According to PBE0-D3(BJ)//ωB97X-D3(BJ), the gas-phase dissociation Pd(allyl) → Pd + allyl (remark: not checked against measurements) has a bond dissociation energy at 0 K of 1.69 eV. At the PBE0-D3(BJ)//ωB97X-D3(BJ) level, the gas-phase dissociation TiF4(thf) → TiF3(thf) + F (thf: tetrahydrofuran) (remark: not checked against measurements) shows a bond dissociation energy at 0 K of 5.27 eV. At the CCSD(T)//ωB97X-D3(BJ) level, bond scission in a free Sn(SH) molecule yielding Sn and SH (remark: not checked against measurements; an atom's spin-orbit lowering may be too small) shows a bond dissociation energy at 0 K of 2.93 eV. According to B2GP-PLYP-D3(BJ)//ωB97X-D3(BJ), the gas-phase dissociation Sc(SiMe3)Cl2 → ScCl2 + SiMe3 (remark: not checked against measurements) has a bond dissociation energy at 0 K of 2.44 eV. According to PBE0-D3(BJ)//ωB97X-D3(BJ), the splitting of a free VOBr$_{2}$ molecule into neutral VBr$_{2}$ and O fragments (remark: not checked against measurements) has a bond dissociation energy at 0 K of 5.50 eV. At the B2GP-PLYP-D3(BJ)//ωB97X-D3(BJ) level, the gas-phase dissociation Hdmamp → CH2NMe2 + (CH3)2COH (parent molecule: 1-dimethylamino-2-methyl-2-propanol) (remark: not checked against measurements) shows a bond dissociation energy at 0 K of 3.12 eV. According to CCSD(T)//ωB97X-D3(BJ), the gas-phase dissociation SnMeF → SnF + CH3 (remark: not checked against measurements) has a bond dissociation energy at 0 K of 2.42 eV. At the r²SCAN-D4//ωB97X-D3(BJ) level, the gas-phase dissociation IrO2(OH) → IrO2 + OH (remark: not checked against measurements) shows a bond dissociation energy at 0 K of 3.87 eV. At the PBE0-D3(BJ)//ωB97X-D3(BJ) level, the removal of PF$_{3}$ from gaseous Rh(PF$_{3}$)$_{4}$ to leave Rh(PF$_{3}$)$_{3}$ (remark: not checked against measurements) shows a bond dissociation energy at 0 K of 1.38 eV. At the CCSD(T)//ωB97X-D3(BJ) level, the gas-phase dissociation BH3(NHMe2) → BH3 + HNMe2 (remark: not checked against measurements) shows a bond dissociation energy at 0 K of 1.53 eV. According to PBE0-D3(BJ)//ωB97X-D3(BJ), the gas-phase dissociation Ru(acac)(CO)2 → Ru(acac)(CO) + CO (acac: acetylacetonato) (remark: not checked against measurements) has a bond dissociation energy at 0 K of 2.45 eV. According to B2GP-PLYP-D3(BJ)//ωB97X-D3(BJ), the gas-phase dissociation InMe2(PH3) → InMe(PH3) + CH3 (remark: not checked against measurements) has a bond dissociation energy at 0 K of 1.08 eV. At the PBE0-D3(BJ)//ωB97X-D3(BJ) level, the gas-phase dissociation MoCl3(NMe2) → MoCl3 + NMe2 (remark: not checked against measurements) shows a bond dissociation energy at 0 K of 2.80 eV. According to CCSD(T)//ωB97X-D3(BJ), the splitting of a free SiHFBr molecule into neutral SiHF and Br fragments (remark: not checked against measurements) has a bond dissociation energy at 0 K of 2.59 eV. At the PBE0-D3(BJ)//ωB97X-D3(BJ) level, the gas-phase dissociation SiMe2(nPr) → SiMe(nPr) + CH3 (remark: not checked against measurements) shows a bond dissociation energy at 0 K of 2.81 eV. At the ωB97M-V//ωB97X-D3(BJ) level, the gas-phase dissociation AlCl2(OtBu) → AlCl2 + OtBu (remark: not checked against measurements) shows a bond dissociation energy at 0 K of 4.99 eV. At the PBE0-D3(BJ)//ωB97X-D3(BJ) level, the splitting of a free Si(SiH$_{3}$)Cl molecule into neutral Si(SiH$_{3}$) and Cl fragments (remark: not checked against measurements) shows a bond dissociation energy at 0 K of 4.28 eV. According to B2GP-PLYP-D3(BJ)//ωB97X-D3(BJ), the removal of OH from gaseous B(OH)$_{2}$ to leave B(OH) (remark: not checked against measurements) has a bond dissociation energy at 0 K of 4.25 eV. At the B2GP-PLYP-D3(BJ)//ωB97X-D3(BJ) level, the splitting of a free IrOF$_{4}$ molecule into neutral IrF$_{4}$ and O fragments (remark: not checked against measurements) shows a bond dissociation energy at 0 K of 2.99 eV. At the B2GP-PLYP-D3(BJ)//ωB97X-D3(BJ) level, the splitting of a free SnFBr$_{2}$ molecule into neutral SnFBr and Br fragments (remark: not checked against measurements) shows a bond dissociation energy at 0 K of 1.23 eV. According to CCSD(T)//ωB97X-D3(BJ), the splitting of a free MoHF molecule into neutral MoH and F fragments (remark: not checked against measurements) has a bond dissociation energy at 0 K of 5.01 eV. At the PBE0-D3(BJ)//ωB97X-D3(BJ) level, the splitting of a free IrCl$_{2}$ molecule into neutral IrCl and Cl fragments (remark: not checked against measurements) shows a bond dissociation energy at 0 K of 4.02 eV. According to ωB97M-V//ωB97X-D3(BJ), bond scission in a free Cu(N$_{2}$) molecule yielding Cu and N$_{2}$ (remark: not checked against measurements) has a bond dissociation energy at 0 K of 0.00 eV. According to B2GP-PLYP-D3(BJ)//ωB97X-D3(BJ), the gas-phase dissociation GaMe2F → GaMeF + CH3 (remark: not checked against measurements) has a bond dissociation energy at 0 K of 3.16 eV.